Calculated properties

Task: estimate the GGA-PBEsol result for cubic CoO (Fm-3m) (remark: not the ground state; doubtful).
Answer: net magnetic moment 1.33 μB/atom

Q: What does DFT-LDA give for PtHfSe<sub>4</sub> (P1) (remark: doubtful: it includes the strain energy of another functional's geometry)?
A: The formation energy is -0.78 eV/atom.

Task: estimate the r²SCAN result for Co<sub>6</sub>NiMn<sub>5</sub> (Cmmm).
Answer: density of states within about 0.4 eV of the Fermi level 0.909 states/eV per atom, spin polarisation near the Fermi level -1.88 % and largest spin moment on one atom 3.297 μB

Q: What does r²SCAN give for Pb<sub>2</sub>Sr<sub>3</sub>Ba<sub>3</sub>SbGe<sub>3</sub> (C2) (+2% biaxial (010) strain at constant perpendicular cell length)?
A: The computed band gap is 0.00 eV.

Task: estimate the B1WC result for C<sub>10</sub>H<sub>14</sub>FeN<sub>4</sub>O<sub>12</sub> (P-1) (pressurized to 2 GPa).
Answer: net magnetic moment 0.10 μB/atom

Task: estimate the optPBE-vdW result for ordered Sn<sub>0.25</sub>Ge<sub>0.75</sub> (R3m) (pressurized to 1 GPa).
Answer: density of states within about 0.2 eV of the Fermi level 0.055 states/eV per atom

Task: estimate the DFT-LDA result for CuNiAsO (P4/nmm) (lattice fixed to that of PdCuAsO).
Answer: computed band gap 0.00 eV

Task: estimate the GGA-PBEsol result for SrRhAg2F8 (I-4m2).
Answer: density of states within about 0.4 eV of the Fermi level 0.401 states/eV per atom, spin polarisation near the Fermi level 69.39 % and largest spin moment on one atom 0.766 μB